Simulation summary

1. elemental silicon, chlorine on a lattice site, charge 0, spin 1/2, about C1 symmetry, nucleus: Si with 3 Si at 2.31 Å, 4.35 Å from the atom with the most spin: hybrid DFT (HSE06) (remark: may be spin-contaminated) site spin magnetisation (Voronoi-cell integration) -0.386 electrons, s contribution to the site's PAW-sphere spin magnetisation -0.015 electrons, p-orbital spin population in the atom's PAW sphere -0.141 electrons, atomic d spin population ρd (PAW sphere) 0.001 electrons
2. bare (110)-oriented molybdenum surface, Hf atom (bonded to 4 O, and to Mo of the surface) of intact adsorbed Hf(OtBu)4, adsorbate coverage of 0.65 per nm²: PBEsol ΔSCF on r2SCAN+rVV10 geometries (remark: not checked against measurements; less sure for a transition metal in a compound) core-level Hf 4f7/2 binding-energy shift (relative to Hf bonded to 4 O in gaseous Hf(OtBu)4, after adding the adsorbate-free surface's work function) -1.06 eV
3. amorphous In-Zn oxide (In:Zn = 5:1), O atom (bonded to 4 In; 2.81 Å from the defect) at interstitial H (charge -1; as H on metal; nearest metals In at 1.8 Å, In at 2.3 Å, In at 2.4 Å, In at 3.6 Å and In at 3.7 Å): HSE06 on r2SCAN geometries (remark: such values missed their lab check; a learned potential made the glass; usually not the lowest form at this charge; includes a lasting rearrangement of the glass) ¹⁷O quadrupolar coupling constant C_Q 1.98 MHz
4. cubic boron nitride [F-43m, No. 216], V_N at an undissociated perfect screw dislocation, b = 1/2⟨110⟩, u = ⟨110⟩, minimum-energy core found, linear defect density of one per 10.2 Å: DFT (r2SCAN) (remark: this method missed its lab check in Si) Eb to the dislocation (q = +1, Eb > 0 attractive) 2.06 eV, Eb to the dislocation (q = 0, Eb > 0 attractive) 3.29 eV, Eb to the dislocation (q = -1, Eb > 0 attractive) 4.53 eV
5. the gas-phase dissociation TaCl3(OiPr)2⁻ → TaCl3(OiPr) + OiPr⁻: ωB97M-V//ωB97X-D3(BJ) (remark: not checked against measurements) dissociation energy D_0 4.21 eV
6. amorphous In-Zn-O with In:Zn = 2:1, O atom (bonded to 4 In; 2.92 Å from the defect) at an O vacancy holding two H (charge +2; as one H on metal and a hydroxyl; the missing O was bonded to 2 In and 2 Zn; nearest metals Zn at 2.2 Å, In at 2.2 Å, Zn at 2.3 Å, In at 2.6 Å and In at 2.9 Å): DFT (r2SCAN) (remark: such values missed their lab check; a learned potential made the glass; includes a lasting rearrangement of the glass) ¹⁷O quadrupolar coupling constant C_Q 2.05 MHz, asymmetry parameter η of the electric field gradient tensor 0.72
7. amorphous InGaZnO4 (cooled at 270 K/ps), O atom (bonded to 1 In, 1 Ga and 1 Zn; 3.38 Å from the defect) at interstitial H (charge -1; as a hydroxyl; nearest metals In at 2.4 Å, In at 2.6 Å, Zn at 2.6 Å, Zn at 2.8 Å and Ga at 2.9 Å): HSE06 on r2SCAN geometries (remark: such values missed their lab check; a learned potential made the glass; it may ionize in a larger cell; metals trap two of the electrons, and in HSE06 such forms are almost never as stable as charge +1; includes a lasting rearrangement of the glass) ¹⁷O quadrupolar coupling constant C_Q 4.83 MHz
8. single Cl-for-O substitution in an amorphous oxide with cation composition In:Ga:Zn = 2:1:2, O site, defect-free cell: d(O–Zn) = 1.88 Å, d(O–Ga) = 2.07 Å, d(O–In) = 2.16, 2.34 Å: HISS (remark: a learned potential made the glass; not checked against measurements; one site in one model; one of its charges may have a lower form; includes a lasting rearrangement of the glass) (+/-) CTL below the CBM -0.36 eV
9. monoclinic hafnium(IV) oxide, pair made of hafnium-site lanthanum and hafnium-site niobium, most stable geometry for each charge state: hybrid DFT (HSE06) (remark: the supercell may bias an open shell's anisotropy; not checked against measurements) ΔE_form at ε_vol = -1.5% (hydrostatic), q = -1, EF at VBM 232 meV, ΔE_form at ε_vol = +1.5% (hydrostatic), q = -1, EF at VBM -235 meV, strain-induced shift in formation energy under +2% in-plane biaxial strain on (001), q = -1, EF = E_VBM -500 meV, strain-induced shift in formation energy for charge state q = -1 with EF at the valence band maximum, uniaxial stress along [100], ε = -1% 111 meV, strain-induced shift in formation energy for charge state q = -1 with EF at the valence band maximum, uniaxial stress along [100], ε = +1% -118 meV
10. SiMe3(OH) adsorbed on bare monoclinic ZrO2(-111), adsorbed as the whole molecule, 0.75 per square nanometre: RPBE-D3//r2SCAN+rVV10 (remark: not checked against measurements; at best metastable, as a reacted form is lower in r2SCAN+rVV10) electronic adsorption energy ΔE_ads, exothermic negative -1.43 eV
11. low quartz (silicon(IV) oxide), pair made of oxygen-site carbon and silicon-site phosphorus, μ_tot(q = +3) = 0 μB, μ_tot(q = +2) = 1 μB: DFT (r2SCAN) (remark: one charge is never the lowest (negative U); the pair isn't bound at some charges; an unsure charge correction; one vibration describes it poorly; such barriers missed their lab check, and real ones can be far lower) classical activation energy for hole capture at charge +2, from the CC diagram 0.44 eV, Marcus hole-capture barrier, q = +2 0.34 eV
12. GaAl3P4 [P-43m], interstitial Ru, an ordered alloy: DD-RSH-CAM (remark: a lower state may be missing; less sure for a partly filled d or f shell; a charge may not be stable; this method missed its lab check) (0/2-) CTL above the VBM 2.42 eV, (0/2-) CTL below the CBM 0.04 eV
13. Al(acac)(CH3)(a) → Al(CH3)(a) + acac(a) on platinum (111), acac: acetylacetonate: harmonic transition-state theory on RPBE//rev-vdW-DF2 (remark: DFT didn't follow the whole path) 200 °C forward rate constant, log10(k/s⁻¹) -4.2, 300 °C forward rate constant, log10(k/s⁻¹) -1.1, 400 °C forward rate constant, log10(k/s⁻¹) 1.1, 300 °C reverse rate constant per site at unit coverages, log10(k/s⁻¹) 12.1
14. cubic tungsten mononitride [Pm-3m, No. 221], He_i diffusion: r2SCAN+rVV10 + harmonic transition-state theory on rescaled r2SCAN geometries and vibrations (remark: not checked against measurements; one saddle of the network is mostly a move of host atoms, with an assumed prefactor; a lower path may have been missed) common logarithm of the diffusion constant in m² s⁻¹ at 100 °C -77.7, common logarithm of the diffusion constant in m² s⁻¹ at 400 °C -45.6, common logarithm of the diffusion constant in m² s⁻¹ at 800 °C -30.6, Arrhenius activation energy Ea of diffusion at 400 °C 5.35 eV, log₁₀[D₀/(m² s⁻¹)] at 400 °C -5.5
15. reaction SiH2I2* → SiHI2* + H* on Si-terminated MnP-type RhSi(011) (axes b < a < c) precovered with 4.4 CH2CHCH2 per nm², A = 1.58 nm²: rev-vdW-DF2 (remark: not checked against measurements; the layer rearranges into a higher form than its reference, and a lower one may exist) surface reaction energy ΔE, each adsorbate in its own cell -0.72 eV
16. one Fe atom on free-standing monolayer 1H-MoSe2 with a vacancy of one Mo and three of its Se neighbours (cut from the upper face): rev-vdW-DF2 on r2SCAN+rVV10 geometries (remark: not checked against measurements; leaving the opening costs more) energy barrier for penetration through the sheet from above, measured from the landing site 0.31 eV, crossing barrier from the lower face to the upper face, with the landed adatom as initial state 0.14 eV
17. O2_ad → 2 O_ad on Rh(211) with a preadsorbed Cl layer of 5.6 atoms nm⁻², A = 1.07 nm²: harmonic transition-state theory on optB88-vdW//rev-vdW-DF2 (remark: the same calculation in rev-vdW-DF2 missed its lab check on clean surfaces' barriers; any barrier to entering the layer is left out; the saddle is mainly another motion than the bond's breaking) common logarithm of the reaction probability per surface collision from the gas phase at 300 °C, layer blocking not included 0.0
18. zinc-blende GaP [F-43m], N on P's site next to S on P's site, charge 0, spin 1/2, about Cs symmetry, nucleus: Ga with 1 N at 2.05 Å, 2 P at 2.43 to 2.44 Å and 1 S at 2.59 Å, with the most spin: r2SCAN on HSE06 geometries (remark: this charge is never the stable one) site spin magnetisation (Voronoi-cell integration) 0.192 electrons
19. β-trisilicon tetranitride [P63/m, No. 176], pair made of silicon-site aluminum and silicon-site boron, charge -1, spin 1/2, about Cs symmetry, nucleus: Si with 4 N at 1.73 to 1.74 Å, 3.39 Å from the atom with the most spin, mean of 2 alike: DD-PBE0 on HSE06 geometries site spin magnetisation (Voronoi-cell integration) 0.000 electrons
20. Ta(NMe2)5 adsorbed on bare In0.5Ga0.5As(110), adsorbed as the whole molecule, 0.51 per square nanometre: r2SCAN+rVV10 (remark: the alloy is an ordered stand-in) net charge of the adsorbed species by Bader partitioning 0.02 e, vacuum level shift upon adsorption -0.84 eV
21. Sr/Nb-codoped ZrO2 in the antipolar Pbca phase, 3.12 cation% Sr and 6.25 cation% Nb, relaxed lattice parameters and positions (zero stress), one Zr29Nb2SrO64 SQS, no configurational averaging: DFT-LDA (remark: not checked against measurements) smallest pseudocubic lattice constant 4.991 angstrom, median of the three pseudocubic lattice parameters 5.038 angstrom, longest pseudocubic lattice parameter 5.215 angstrom
22. substitutional C on an O site near the amorphous HfO2/amorphous InGa3Zn2O8 interface, depth in a-HfO2 = 0.1 Å, relative to interface 1: hybrid DFT (HSE06) (remark: one site in one model; one charge is only metastable; includes a wider rearrangement of the stack; this method missed its lab check) +6/+4 trap level above the valence band edge of amorphous InGa3Zn2O8 3.45 eV, +1/0 trap level above the valence band edge of amorphous InGa3Zn2O8 3.69 eV, 0/-1 trap level above the valence band edge of amorphous InGa3Zn2O8 4.06 eV
23. normal spinel magnesium aluminium oxide, aluminum-site gadolinium, atoms exchanged with reservoirs of the pure elements: rev-vdW-DF2 with HSE06 band edges (remark: not converged with the cell's size; the guest's 4f shell is frozen; not checked against measurements) formation energy (EF = Eg/2) 1.88 eV, q minimizing the formation energy E_f(q) at EF = Eg/2 above the VBM 0.00 e
24. N on O's site with added H near the interface of amorphous Al2O3 on amorphous InGaZnO4, 2.7 Å into the amorphous InGaZnO4 from interface 2: HISS (remark: one site in one model; a metastable level in HSE06; the passivant doesn't stay bonded at the defect; a nearby site is lower; a lower state of another sort isn't counted; includes a wider rearrangement of the stack; an unsure charge correction; the same calculation in HSE06 missed its lab check) +6/+5 trap level above the valence band edge of amorphous InGaZnO4 1.98 eV, +5/+4 trap level above the valence band edge of amorphous InGaZnO4 2.15 eV
25. the gas-phase oxidative addition Rh(MeCp) + CH4 → RhH(MeCp)(CH3): PBE0-D3(BJ)//ωB97X-D3(BJ) (remark: the same calculation in ωB97M-V missed its lab check on activation energies; DFT didn't confirm the whole path) relative enthalpy of the triplet transition state for step 2 of 2 at 298 K (separated reactants = 0) 11.2 kJ mol⁻¹
26. initially bare Nb(110), after adsorbing 4.3 N per nm², 0.92 nm² cell: r2SCAN+rVV10 (remark: from a provisional projection) ICOHP_avg,before of retained Nb–Nb back bonds for surface Nb that ends up bonded to 1 added N -1.94 eV, back-bond strength as mean ICOHP after modification, intact Nb–Nb bonds of surface Nb bonded to 1 added N -1.72 eV
27. gas-phase dissociative ionization e⁻ + LaH(NMe2)2 → LaH(NMe2) + NMe2⁺ (rearranged) + 2 e⁻: CCSD(T)//ωB97X-D3(BJ) (remark: not checked against measurements) thermodynamic energy threshold E_thr at 0 K 9.35 eV
28. a-In2O3, reaction In-O + CH3OH → In-OCH3 + H-O of one molecule with one In-O bond, one site picked for a low TS, d(In–O) = 2.24 Å, CN(attacked In) = 5 O, CN(leaving O) = 4 In, ∠In–O–In = 97°, 101°, 135° to the bond: r2SCAN+rVV10 (remark: this method missed its lab check on reaction energies; a learned potential made the glass; other bonds change too; the search is unsure in glasses with a metal; the molecule falls apart with no barrier) reaction free energy (25 °C, 1 bar of each gas) 2.38 eV, reaction free energy (400 °C, 1 bar of each gas) 3.18 eV, reaction free energy (900 °C, 1 bar of each gas) 4.21 eV
29. reaction Cu(hfac)2(g) + 4 [AlH(CH3)2]2(g) → CuAl2(s) + 2 AlH2(hfac)(g) + 4 Al(CH3)3(g) + 4 CH4(g), hfac: hexafluoroacetylacetonate: RPBE//rev-vdW-DF2 (remark: this method missed its lab check, putting depositions too far uphill) electronic contribution to the reaction energy -3.77 eV, Gibbs reaction energy at 200 °C, all gases at 1 bar each -7.03 eV, Gibbs reaction energy at 300 °C, all gases at 1 bar each -7.71 eV, Gibbs reaction energy at 400 °C, all gases at 1 bar each -8.37 eV
30. clean GaAs(001)-β2(2×4), reaction CCl4(g) → CCl3* + Cl* (dissociative adsorption; CCl3 goes to the As atom and Cl to the Ga atom) at a threefold atom at the trench's edge and the dimer atom that it bears (bare Ga and bare As), surface supercell of 2.55 nm²: r2SCAN+rVV10 (remark: this method missed its lab check on barriers; a carrier lies partly on the slab's underside; a spin crossing wasn't calculated; a structure isn't fully relaxed; its electronic state is in doubt; the path was followed in a higher electronic state) activation barrier from the adsorbed state 0.32 eV, transition state energy with respect to the isolated reactants -0.20 eV, backward reaction barrier 2.08 eV, energetic span δE, max(Ej − Ei) with state j after state i 0.32 eV
31. amorphous In-Ga-O with In:Ga = 1:1, O vacancy with one H 3.4 Å away (charge 0; as H on metal; the missing O was bonded to 3 In and 1 Ga; the metals nearest to the vacant site are In at 1.6 Å, Ga at 2.2 Å, In at 2.3 Å, In at 3.3 Å and Ga at 3.6 Å): DFT (r2SCAN) (remark: not checked against measurements; a learned potential made the glass; this form is never the stable one in HSE06) rms EPR linewidth ΔB_rms (whole pattern, In, Ga and H hyperfine structure) 349.5 mT, square root of the second central moment of the full EPR spectrum due to In, Ga and H hyperfine interactions without the nucleus contributing most 76.1 mT, effective fraction of the ~180-atom cell over which the spin is delocalised (participation ratio) 0.040
32. OsAl [Pm-3m], K on Os's site: RPBE on r2SCAN geometries (remark: not checked against measurements) defect formation energy of dissolved K, chemical potentials fixed by bulk K and bulk Os 5.46 eV